DFT results

rev-vdW-DF2 predicts that RhH(PF₃)₃/RhAl(110) with mixed Al/Rh termination (remark: some starts fell apart, so it may be short-lived) has a r(Rh–H) within the adsorbate of 1.84 Å.